Computed values

When cubic NiAlSi (space group No. 216) is calculated with r²SCAN, the B<sub>0</sub> is 154 GPa.
We ran r2SCAN+rVV10 on orthorhombic Hg<sub>2</sub>CdSe<sub>2</sub>S (space group No. 36) and found that its B<sub>0</sub> is 56 GPa.
We ran r²SCAN on hexagonal Sc<sub>4</sub>SiB<sub>4</sub>S (space group No. 187) and found that its B<sub>0</sub> is 143 GPa.
We ran r2SCAN+rVV10 on hexagonal Hf<sub>2</sub>BeGeTe (space group No. 187) and found that its B<sub>0</sub> is 126 GPa.